{"compound": "tetragonal Ag2TlPSe4", "space_group": "I-42m", "method": "r2SCAN+rVV10", "formation enthalpy [eV per atom]": -0.23}
{"compound": "trigonal Hf5Ge3O16", "space_group": "P3_1", "method": "HSE", "formation enthalpy [eV per atom]": -2.86}